When La7Ni3 (P63mc, no. 186) is calculated with PBEsol, the density of states within about 0.4 eV of the Fermi energy is 1.090 states/eV per atom.

When Ba2Si3Ge (C2, no. 5) is calculated with r2SCAN, the density of states within about 0.4 eV of the Fermi energy is 0.309 states/eV per atom.

When HfW4NbC6 (P3m1, no. 156) is calculated with PBEsol, the density of states within about 0.4 eV of the Fermi energy is 0.427 states/eV per atom.

When HfZrTi2Se8 (P3m1) (+1% biaxial strain in the (0001) plane) is calculated with rev-vdW-DF2, the density of states within about 0.4 eV of the Fermi energy is 0.322 states/eV per atom, the strain energy is 1.613 meV per atom and the avg. in-plane stress (+ = tension) is 1.193 GPa.

When Ta3WC4 (C2/c, no. 15) is calculated with r2SCAN+rVV10, the density of states within about 0.4 eV of the Fermi energy is 0.297 states/eV per atom.

We ran revTPSS on ZrSi (Cmcm) and found that its density of states within about 0.4 eV of the Fermi energy is 0.436 states/eV per atom.

When Fe (Fm-3m, no. 225) (spin polarization neglected) is calculated with PBEsol, the density of states within about 0.4 eV of the Fermi energy is 1.654 states/eV per atom and the energy relative to the ferromagnetically initialized state is 0.15 meV per Fe atom.

When Ag7Cu5Sn3Sb (Pmm2, no. 25) is calculated with PBE, the density of states within about 0.4 eV of the Fermi energy is 0.268 states/eV per atom.

When W2Mo2Ge3Si5 (Pm, no. 6) is calculated with LDA (remark: doubtful: the average over energy may be far from the value at the Fermi level itself, and can even change the other way), the density of states within about 0.4 eV of the Fermi energy is 0.174 states/eV per atom.

We ran PBEsol on CuCo2S4 (Fd-3m) (+0.8% biaxial strain in the (001) plane) and found that its density of states within about 0.4 eV of the Fermi energy is 0.514 states/eV per atom.

We ran PBE+D3(BJ) on AuCu3Sn4 (C2, no. 5) ((001) biaxial strain, ε∥ = +1%, ε⊥ = 0) and found that its density of states within about 0.4 eV of the Fermi energy is 0.340 states/eV per atom.

When SnPb5C4Ge2 (P3m1, no. 156) is calculated with PBE, the density of states within about 0.4 eV of the Fermi energy is 0.239 states/eV per atom.

We ran PBEsol+SOC on orthorhombic Ni2Ge ((100) biaxial strain, ε∥ = -3%, ε⊥ = 0) and found that its density of states within about 0.4 eV of the Fermi energy is 0.437 states/eV per atom.

We ran optB88-vdW on Nb4AlTe8 (F-43m, no. 216) (-1.5% equibiaxial strain in (111)) and found that its density of states within about 0.4 eV of the Fermi energy is 0.523 states/eV per atom, its strain energy is -2.385 meV per atom and its avg. in-plane stress (+ = tension) is -0.895 GPa.

We ran PBEsol on NbW (Pm-3m, no. 221) and found that its density of states within about 0.4 eV of the Fermi energy is 0.682 states/eV per atom.

When TiRh2CuAl8 (Cmmm, no. 65) is calculated with LDA, the density of states within about 0.4 eV of the Fermi energy is 0.390 states/eV per atom.

We ran PBE on Re2MoO9 (P4/mmm, no. 123) (same cell size and shape as W2MoO9) and found that its density of states within about 0.4 eV of the Fermi energy is 0.181 states/eV per atom.

We ran vdW-DF-C09 on MgCuO2 (P3m1) and found that its density of states within about 0.4 eV of the Fermi energy is 0.552 states/eV per atom.

We ran PBEsol on Zr3Ti4N7 (Immm, no. 71) ((100) biaxial strain, ε∥ = -3%, ε⊥ = 0) and found that its density of states within about 0.4 eV of the Fermi energy is 0.356 states/eV per atom.

When NbSn3Se8 (P-6m2, no. 187) (+2.4% strain applied along the [11-20] axis) is calculated with PBE+D3(BJ), the density of states within about 0.4 eV of the Fermi energy is 0.467 states/eV per atom, the strain energy is -0.109 meV per atom and the uniaxial stress σ (positive in tension) is 0.749 GPa.

When TaNbN2 (P-6) (+3% uniaxial strain along [0001]) is calculated with r2SCAN, the density of states within about 0.4 eV of the Fermi energy is 0.117 states/eV per atom.

We ran LDA on TiMoAl4 (P2/c, no. 13) and found that its density of states within about 0.4 eV of the Fermi energy is 0.659 states/eV per atom.

We ran PBEsol on HfNb3Se5O3 (Pmm2, no. 25) and found that its density of states within about 0.4 eV of the Fermi energy is 0.335 states/eV per atom.

When LaFe3Si2 (P6/mmm) (+2.4% biaxial strain in the (0001) plane) is calculated with PBE, the density of states within about 0.4 eV of the Fermi energy is 1.020 states/eV per atom, the max. atomic spin moment ms is 1.566 μB and the avg. in-plane stress (+ = tension) is 4.380 GPa.